Computed values

With DFT-PBE, we obtain for the (100) facet of Mg$_{2}$HgSeTe$_{2}$ (No. 44) (film thickness 6.7 Å) an IP of 5.38 eV.

Calculations on a neutral O interstitial in HfZr2S6 (P-3m1) (36-atom cell) with rev-vdW-DF2 yield a theoretical widest band gap in the vicinity of the Fermi level of 0.532 eV and a theoretical HOMO-LUMO gap of 0.532 eV.